Calculated properties

MgTaBi in P4/nmm by PBEsol → density of states within about 0.2 eV of the Fermi level 0.792 states/eV per atom
Ga4CO4 in Cmc21, in the Al4CO4 lattice by r2SCAN → electron effective mass 0.32 m_e
Au2Pb3 in P63/mmc, +0.5% biaxial strain in the (0001) plane by HSE06 → calculated band gap 0.0 eV
Ag2GeSiTe4 in Fmm2, +1% uniaxial strain along [001] by PBEsol → density of states within about 0.2 eV of the Fermi level 0.059 states/eV per atom, energy relative to the unstrained cell 0.190 meV/atom, uniaxial stress, positive in tension 0.222 GPa